With r2SCAN with a full core hole, we obtain for an O atom (neighbours Zn at 1.95 Å (which has 6 O), Ga at 1.95 Å (6 O), Zn at 2.00 Å (5 O), In at 2.17 Å (7 O)) in non-crystalline InGaZnO4 (quenched, defect-free, sample ID 7, 1 eV broadening applied, energy calibrant: measured ZnO peak) (remark: not checked against measurements; a learned potential made the glass) an oxygen K-edge photoabsorption cross section at peak 1 of 3 of 0.93 Mb, an absolute height of the 2nd of 3 peaks in the oxygen K-edge absorption spectrum of 1.03 Mb and a σ_peak (O K-edge XAS, peak 3 of 3) of 0.35 Mb.